Simulation summary

* Pmn21 WTe2(001) on F-43m BeSe(110): r²SCAN+rVV10 shortest distance across the interface 3.54 Å, dipole potential step across the interface 0.0269 eV
* hexagonal LaSeF(10-10)/cubic Si(100), fit 2: r²SCAN+rVV10 shortest distance across the interface 1.79 Å, dipole potential step across the interface -1.14 eV
* Fm-3m Pb(110) on R-3c TeO3(01-12): r²SCAN+rVV10 shortest distance across the interface 2.25 Å, dipole potential step across the interface -4.24 eV
* fcc Ag(111)/orthorhombic Y3TaO7(110): r²SCAN+rVV10 shortest distance across the interface 2.32 Å, dipole potential step across the interface 1.03 eV
* orthorhombic CrB(111)/monoclinic Ga2Se3(010): r²SCAN+rVV10 shortest distance across the interface 2.09 Å, dipole potential step across the interface 0.704 eV
* B2 ErMg(100)/cubic SrZrO3(100): r²SCAN+rVV10 shortest distance across the interface 2.21 Å, dipole potential step across the interface 1.53 eV
* Cmcm Gd3NbO7(100) on R-3m LaSb5O12(10-14): r²SCAN+rVV10 shortest distance across the interface 1.93 Å
* fcc Ag(111)/cubic LuNiSb(110): r²SCAN+rVV10 shortest distance across the interface 2.63 Å, dipole potential step across the interface 0.674 eV
* tetragonal BaNb4O6(001)/rhombohedral CuGaO2(01-12): r²SCAN+rVV10 shortest distance across the interface 2.10 Å, dipole potential step across the interface -0.953 eV
* tetragonal W5Si3(110)/monoclinic SrBi2O4(100): r²SCAN+rVV10 shortest distance across the interface 1.81 Å, dipole potential step across the interface 2.18 eV
* cubic TiN(100)/hexagonal SrAgP(10-10): r²SCAN+rVV10 shortest distance across the interface 2.23 Å, dipole potential step across the interface -0.444 eV
* Pm-3m TbHg(110) on P63/mmc LiNbO2(0001), fit 2: r²SCAN+rVV10 shortest distance across the interface 2.44 Å, dipole potential step across the interface 3.10 eV
* trigonal Co2AlSi2(0001)/hexagonal CdSe(11-20): r²SCAN+rVV10 shortest distance across the interface 2.33 Å, dipole potential step across the interface 0.653 eV
* rhombohedral Bi(01-12)/orthorhombic RuGa2(010), fit 2: r²SCAN+rVV10 shortest distance across the interface 2.84 Å, dipole potential step across the interface -1.03 eV
* cubic Mo3Ge(110)/orthorhombic BeSiN2(010): r²SCAN+rVV10 shortest distance across the interface 1.98 Å, dipole potential step across the interface -0.616 eV
* Fm-3m HoTe(100) on P3121 B2O3(01-11): r²SCAN+rVV10 shortest distance across the interface 2.31 Å, dipole potential step across the interface 0.379 eV